compound & case & functional & remark & result \\
\hline
I41/amd TiO$_{2}$ (anatase) as a freestanding (100) slab 8 cation layers thick & 2×1 supercell, 4 × (NH substituted for O) per 72 Å² cell on each surface & r2SCAN+rVV10 & not checked against measurements & mean interplanar spacing of cation planes 1 and 2 over both film surfaces, indexed from each surface inwards 1.704 angstrom; mean interplanar spacing of cation planes 2 and 3 over both film surfaces, indexed from each surface inwards 1.998 angstrom; mean interplanar spacing of cation planes 3 and 4 over both film surfaces, indexed from each surface inwards 1.820 angstrom; mean interplanar spacing of cation planes 4 and 5 over both film surfaces, indexed from each surface inwards 1.956 angstrom \\
a free-standing (112) film of 8 cation layers cut from tetragonal (P42/nmc) ZrO2 & indexed on a 3.6 × 3.6 × 5.2 Å cell, with 3 H2O taken up on each face per 37 Å² cell & r2SCAN+rVV10 & not checked against measurements; it may have no barrier to the lower form; only metastable & mean interplanar spacing of cation planes 1 and 2 over both film surfaces, indexed from each surface inwards 1.704 angstrom; mean interplanar spacing of cation planes 2 and 3 over both film surfaces, indexed from each surface inwards 1.917 angstrom; mean interplanar spacing of cation planes 3 and 4 over both film surfaces, indexed from each surface inwards 1.790 angstrom; mean interplanar spacing of cation planes 4 and 5 over both film surfaces, indexed from each surface inwards 1.854 angstrom \\
free-standing (100) slab of monoclinic (P21/c) Hf$_{0.5}$Zr$_{0.5}$O$_{2}$ with 6 cation layers & alternating Hf and Zr planes, -1.5% biaxial strain, clean surfaces & r2SCAN+rVV10 & not checked against measurements & mean interplanar spacing of cation planes 1 and 2 over both film surfaces, indexed from each surface inwards 2.244 angstrom; mean interplanar spacing of cation planes 2 and 3 over both film surfaces, indexed from each surface inwards 2.818 angstrom; mean interplanar spacing of cation planes 3 and 4 over both film surfaces, indexed from each surface inwards 2.281 angstrom \\
unsupported 6-cation-layer HfO$_{2}$ (001) slab cleaved from the antipolar Pbca phase & indexed to lattice parameters 10.0, 5.2 and 5.0 Å, clean slab with relaxed in-plane lattice vectors, areas of the bulk-truncated slab & r2SCAN+rVV10 & not checked against measurements & mean interplanar spacing of cation planes 1 and 2 over both film surfaces, indexed from each surface inwards 2.272 angstrom; mean interplanar spacing of cation planes 2 and 3 over both film surfaces, indexed from each surface inwards 2.573 angstrom; mean interplanar spacing of cation planes 3 and 4 over both film surfaces, indexed from each surface inwards 2.522 angstrom \\